Calculated properties

Formula, Symmetry, System, Theory, Remark, Result
solid In(C15H22BN6) (C15H22BN6 has SMILES Cc1cc(C)n([BH-](n2nc(C)cc2C)n2nc(C)cc2C)n1), -, "molecular crystal, space group Pnma, 4 formula units per primitive cell", rev-vdW-DF2, -, density 1.548 g/cm³; shortest lattice constant 7.698 Å; middle lattice constant 13.326 Å; longest lattice constant 17.234 Å
reaction [Cr(NH3)5(H2O)]³⁺ + NH3 ⇌ [Cr(NH3)6]³⁺ + H2O in aqueous solution, -, -, ωB97M-V/SMD//B3LYP-D4 with 12 explicit outer waters, this method missed its lab check; the method's mean absolute error on like measurements is 1.8 log units, log10 of the binding constant at 25 °C 3.1; standard Gibbs energy of reaction at 25 °C -17.9 kJ/mol
ruthenium adatom on a free-standing trigonal-prismatic (2H) WSe2 monolayer, -, -, r2SCAN+rVV10, the same atoms are lower as another defect; not checked against measurements, binding energy of the free neutral atom to the sheet (positive if bound) 2.18 eV
Hf (single atom) / free-standing pristine 1L 1H-MoTe2, -, saddle-point geometry for through-sheet diffusion, r2SCAN+rVV10, the spin state depends on the k-mesh; the top is a crossing of two electronic states, Hirshfeld moment of Hf 0.98 μB; net spin moment 2 μB
"amorphous Si3N4 with NH2 and NH surface densities of 4.3 and 4.3 nm⁻², respectively", -, "surface N atom (bonded to H and Si, and to Si of the adsorbate; 0.3 Å below the adsorbate-free surface's top heavy atom) beside reacted SiHMe3 (split into C3H9Si (on N) and H (on Si)), adsorption density 0.86 nm⁻²", r2SCAN+rVV10, "one small patch, and a learned potential made the glass; the surface is metastable, as it has a lower form; other products may be lower", bond length N-H 1.01 Å; bond length N-Si 1.71 Å; bond length N-Si (to the adsorbate) 1.73 Å
Si2N2O, Cmc21, "O on N's site next to a vacancy of Si, in its lowest form at each charge", hybrid DFT (HSE06), the supercell may bias an open shell's anisotropy; not checked against measurements, transition level above the valence band top at a hydrostatic volume change of -1.5% (+1/0) 1.323 eV; transition level above the valence band top at a hydrostatic volume change of +1.5% (+1/0) 1.344 eV; transition level above the valence band top at -2% biaxial strain in the (001) plane (+1/0) 1.810 eV; transition level above the valence band top at +2% biaxial strain in the (001) plane (+1/0) 0.871 eV; transition level above the valence band top at -1% strain under uniaxial stress along [100] (+1/0) 1.388 eV; transition level above the valence band top at +1% strain under uniaxial stress along [100] (+1/0) 1.262 eV
ferroelectric o-phase (Pca21) Hf0.5Zr0.5O2 (001) layer between two grounded W (110) contacts, -, "8 cation planes thick, ordered alloy, bcc W strained to fit the film, abrupt single-domain model, polarization counted from cubic fluorite, with 1/2 O removed for each outermost cation at its top interface, at the top electrode", r2SCAN+rVV10, this method missed its lab check; includes any change in the interface's bonding, "change in the electron barrier on polarization switching (pointing away from the electrode minus toward it) 0.56 eV; change in the electron barrier on polarization switching (pointing away from the electrode minus toward it, scaled to a thick film) 0.56 eV; effective screening length 0.045 Å"
gas-phase dissociative ionization e⁻ + GaH2(NHtBu) → GaH2 + NHtBu⁺ (rearranged) + 2 e⁻, -, -, CCSD(T)//ωB97X-D3(BJ), not checked against measurements, thermochemical threshold energy at 0 K 8.87 eV